Computed values

Bi2SbTe3 in P3m1, No. 156; PBEsol+D3 (remark: doubtful: it includes the strain energy of another functional's geometry); E_form: -0.18 eV per atom
CuNi in C2/m, No. 12; revTPSS (remark: doubtful: it includes the strain energy of another functional's geometry); E_form: 0.05 eV per atom
BaHfAu4Al4 in P4mm; PET-OMat-S (machine-learned potential); E_form: -0.46 eV per atom
ordered Mg0.5Zn0.5SiO3 in R3, No. 146; SevenNet-0+D3(BJ) (machine-learned potential); E_form: -2.55 eV per atom
PbSnSSe in P4/mmm; MS2 (remark: doubtful: it includes the strain energy of another functional's geometry); E_form: -0.44 eV per atom
ordered ZrSi1.5Ge0.5C2 in P3m1, No. 156; LAK (remark: doubtful: it includes the strain energy of another functional's geometry); E_form: -0.07 eV per atom
PdPtSi2 in P21/m, No. 11; LAK (remark: doubtful: it includes the strain energy of another functional's geometry); E_form: -0.46 eV per atom
wurtzite zinc selenide; PBE+D4 (remark: doubtful: it includes the strain energy of another functional's geometry); E_form: -0.67 eV per atom; vs experimental value: ZnSe (F-43m): formation enthalpy -163 kJ/mol